| Compound | System | Functional | Distance between the Al and Cl atoms that become bonded in the reaction [angstrom] | Aluminum-chlorine bond order from Mayer analysis for the bond that the reaction forms |
|---|---|---|---|---|
| intermediate in the gas-phase ligand-exchange reaction RhCl(PF3)2 + Al(C2H5)3 → Rh(C2H5)(PF3)2 + Al(C2H5)2Cl | spin singlet, original and newly formed bonds coexisting | ωB97X-D3(BJ) | 2.26 | 0.64 |
| intermediate in the gas-phase ligand-exchange reaction CoCl2 + Al(C2H5)3 → Co(C2H5)Cl + Al(C2H5)2Cl | quartet, with both the old and the new bonds | ωB97X-D3(BJ) | 2.26 | 0.71 |